When Sc$_3$RuPt$_2$ (space group P4/mmm, #123) is calculated with PET-OMat-S (machine-learned potential) (remark: without LO-TO splitting), the highest Γ-point phonon frequency is 304 cm⁻¹.